DFT results

## H interstitial defect in amorphous InGaZnO4, charge +1, hydroxyl O bonded to In at 2.13 and 2.19 Å, next O at 1.97 Å from H
DFT-r2SCAN results
remark: a learned potential made the glass; this method's wavenumbers just missed their lab check
calculated harmonic O-H stretch frequency: 3452 cm⁻¹
O–H bond distance: 0.979 Å
net Bader charge of H: 0.58 e